ordered Ge₂.₅Si₂.₅C₂ in R3m, No. 160, external pressure of 8 GPa by DFT (r2SCAN) → density of states N(E) averaged over approximately EF ± 0.4 eV 0.173 states/eV per atom
TaVSe₄ in P2/c, No. 13 by HISS → spin polarization near the Fermi level 72.68 %, largest local spin magnetic moment μ_spin 1.959 μB
Al₅CoFe₄ in P4/mmm, No. 123 by MACE-MPA-0 (machine-learned potential) (remark: without LO-TO splitting) → highest phonon wavenumber at q = 0 (without LO–TO splitting) 327 cm⁻¹
Al₆Se₅S in P3m1, No. 156, external pressure of 1.5 GPa by PBEsol+D3(BJ) → CBM effective mass 0.42 m_e
In2Al3P4Sb in Imm2 by DFT (PBEsol) → bulk modulus K 71 GPa
Ge₄H₆Cl₁₀Si₄ in P1̄, No. 2 by rVV10 → volume 22 Å³ per atom
ScInSe2 in P-3m1 by DFT (LDA) (remark: without LO-TO splitting) → highest phonon wavenumber at q = 0 (without LO–TO splitting) 279 cm⁻¹
Cu₂Co₂MoTa₃ in P4mm, No. 99 by DFT (PBEsol) → frequency of the lowest Γ-point optical mode (negative values denote imaginary frequencies) -59.04 cm⁻¹